Within DFT-HSE06, TlOCl (Aem2) is found to have a theoretical direct band gap of 2.11 eV.
Bi₄Si₉O₂₄ (P6̄) was studied in DFT-r2SCAN, where its V/N equals 14 Å3/atom.
WOs₂ (Cmcm) was studied in DFT-r2SCAN, where its V/N equals 15 Å3/atom.
AcH₃ (Fm3̄m) was studied in r2SCAN+rVV10, where its E_f equals -0.7 eV/atom.